Calculated properties

PBEsol run on ordered ZnS₀.₇₅Se₀.₂₅ in I4/mmm finished: E_f = -0.51 eV/atom
r²SCAN run on MgYAlSi2 in P3m1 finished: average volume per atom = 21.3 Å3/atom
r2SCAN50 run on Mg₂HfO₄ in C2/m, -1.5% biaxial strain in the (100) plane finished: computed minimum direct band gap = 8.857 eV
TASK run on Na2InBiI6 in R3 (remark: doubtful) finished: electron effective mass = 0.79 mₑ
PBEsol run on YHfB₄ in P6/mmm finished: bulk resistivity at room temperature = 7.6 uOhm cm
EAM (force field) run on CoCu₃ in R3̄m, on the lattice of CoPt3 finished: lowest q = 0 optical phonon frequency ν_opt (minus sign if imaginary) = 25.62 cm^-1
PBEsol run on ordered YTe₀.₅Se₀.₅ in R3m finished: average volume per atom = 25.5 Å3/atom
PBEsol run on TiPtPdZn in I-4m2, on the lattice of ScPtPdZn finished: ab-plane electron-phonon resistivity at room temperature = 62.12 uOhm cm, c-axis electron-phonon resistivity at room temperature = 63.52 uOhm cm, EPC constant λ = 0.258, electron mean free path at room temperature = 5.566 nm